[MS1] Ti2MoNi (P4/mmm): mean density of states in a window of roughly ±0.2 eV centred on EF = 0.900 states/eV per atom, ⟨vF⟩ = 3.157 10⁵ m/s